1. monoclinic HfO2 in P21/c, Lu on Hf's site next to S on O's site, charge +3, at a 3-fold site of O, C1 symmetry, local vibrational mode: the highest of 2, mainly a stretch of O-S: r²SCAN (remark: its lab check passed, but had no case like this) harmonic isotope shift for ³²S → ³⁴S at the S atom of the defect -9.4 cm^-1, harmonic isotopic shift on replacing ¹⁶O with ¹⁸O at a site 1.57 Å from the defect's S -25.9 cm^-1
2. OH-terminated α-cristobalite SiO$_2$(101) with 4.9 single Si-OH groups per nm², band of the C-C stretch of CH3 bonded to C (one mode per cell) at the reacting site after the step O-SiMe3* + AlMe2(OiPr) → O-AlMe(OiPr)* + SiMe4 (earlier: SiMe3(NMe2) binds at O-H and loses NMe2 as HNMe2), 1.6 nm² cell: r2SCAN+rVV10 (remark: not checked against measurements; the product may have lower forms) surface-normal component of the infrared intensity per cell 0.0 km/mol